At the DFT (r2SCAN) level, SrSn2 [Fd-3m] shows a nearest-neighbour Sn–Sn distance of 3.18 Å and a minimum Sr–Sn interatomic distance of 3.73 Å.